[DFT-HSE06] AuAg4, slab model of the (10-11) surface, parent-cubic {733} orientation, thickness of about 10 Å, with replacement of the outermost silver by copper: mean density of states in a window of roughly ±0.2 eV centred on E_F = 0.254 states/eV per atom
[DFT-PBEsol] BaAu3Si (R3m): mean density of states in a window of roughly ±0.2 eV centred on E_F = 0.308 states/eV per atom
[DFT-PBEsol] SrRhAs (001) surface (P2_13), film 6.5 angstroms in thickness: mean density of states in a window of roughly ±0.2 eV centred on E_F = 0.640 states/eV per atom
[DFT-PBEsol] RuIr3 (R-3m): mean density of states in a window of roughly ±0.2 eV centred on E_F = 0.899 states/eV per atom, Fermi velocity averaged over the Fermi surface = 6.602 10⁵ m/s
[DFT (LDA)] Pt3Zn2, slab model of the (0001) surface, ~11 Å thick ({111} of the parent cubic lattice): mean density of states in a window of roughly ±0.2 eV centred on E_F = 0.495 states/eV per atom
[HISS] ScCoFeGe2 (100) surface (I-4m2), film 3.9 angstroms in thickness: mean density of states in a window of roughly ±0.2 eV centred on E_F = 0.295 states/eV per atom, spin polarization P close to the Fermi level = -18.44 %, highest spin magnetic moment among all atomic sites = 3.052 μ_B
[r²SCAN+SOC] Rh5Sn (010) surface (Cmmm), film 5.8 angstroms in thickness: mean density of states in a window of roughly ±0.2 eV centred on E_F = 1.421 states/eV per atom
[DFT-PBEsol] CaPtP (110) surface (P2_13), film 8.7 angstroms in thickness: mean density of states in a window of roughly ±0.2 eV centred on E_F = 0.318 states/eV per atom
[DFT-HSE06] SrPtCuAl5 (010) surface (Imm2), film 14.6 angstroms in thickness: mean density of states in a window of roughly ±0.2 eV centred on E_F = 0.252 states/eV per atom
[rMS-RPBEl] BaLaTe2 (11-20) surface (R-3m), film 9.3 angstroms in thickness: mean density of states in a window of roughly ±0.2 eV centred on E_F = 0.515 states/eV per atom
[DFT-PBEsol] CuFeSb, slab model of the (11-20) surface, ca. 8 Å thick: mean density of states in a window of roughly ±0.2 eV centred on E_F = 0.643 states/eV per atom, spin polarization P close to the Fermi level = -21.04 %, highest spin magnetic moment among all atomic sites = 2.850 μ_B
[WC] rutile VO2 (P42/mnm), (101) surface, 4.8 Å film: mean density of states in a window of roughly ±0.2 eV centred on E_F = 0.232 states/eV per atom, spin polarization P close to the Fermi level = 99.96 %, highest spin magnetic moment among all atomic sites = 1.041 μ_B
[DFT-PBEsol] layered LiMoO2 (10-10) surface (R-3m), film 5.6 angstroms in thickness: mean density of states in a window of roughly ±0.2 eV centred on E_F = 0.370 states/eV per atom
[DFT-PBEsol] FeIr3Zn2 (010) surface (Cmmm), film 6.3 angstroms in thickness: mean density of states in a window of roughly ±0.2 eV centred on E_F = 0.979 states/eV per atom, spin polarization P close to the Fermi level = -8.06 %, highest spin magnetic moment among all atomic sites = 2.955 μ_B
[WC] NaCl-type GdBi (001) surface, film 12.6 angstroms in thickness: mean density of states in a window of roughly ±0.2 eV centred on E_F = 0.409 states/eV per atom, spin polarization P close to the Fermi level = -53.60 %, highest spin magnetic moment among all atomic sites = 6.946 μ_B
[r²SCAN+SOC] AgCu9 (100) surface (Cmmm), film 3.6 angstroms in thickness (remark: doubtful: the k-mesh, or the interpolation on it, may be too coarse): mean density of states in a window of roughly ±0.2 eV centred on E_F = 0.374 states/eV per atom